DFT results

ZnPdIrCa₂ (Imm2) by PBEsol + spin-orbit coupling => phonon energy below which half of the resistivity at 77 K lies 11 meV
Ba2PdPtIn4 (Amm2) by DFT-r2SCAN => phonon energy below which half of the resistivity at 77 K lies 8.4 meV
Ni₂LaAsN (Cmcm) by DFT-r2SCAN => phonon energy below which half of the resistivity at 77 K lies 16 meV
CuSmSb₂ (P4/nmm) by DFT-r2SCAN => phonon energy below which half of the resistivity at 77 K lies 12 meV
BaAu2 (P6/mmm) by DFT-r2SCAN => phonon energy below which half of the resistivity at 77 K lies 5.4 meV
LaIrGe3 (I4mm) by PBEsol + spin-orbit coupling => phonon energy below which half of the resistivity at 77 K lies 12 meV
AlV₂C MAX phase (P6₃/mmc) by DFT-r2SCAN => phonon energy below which half of the resistivity at 77 K lies 28 meV
ZrHf₂N (Cmmm) by DFT-r2SCAN => phonon energy below which half of the resistivity at 77 K lies 16 meV